DFT results

Formula & Symmetry & System & Functional & Surface energy [J/m2] \\
\hline
Rb$_2$KI$_2$ & P3m1 & (01$\bar{1}$4)-oriented surface & r2SCAN+rVV10 & 0.1 \\
Ta7Re3Au & I4mm & (001) surface & DFT-r2SCAN & 2.0 \\
BaReO3 & P63/mmc & (11-22) surface & DFT-r2SCAN & 1.2 \\
HgTiO3 & R3c & (11-26) surface & DFT-r2SCAN & 0.9 \\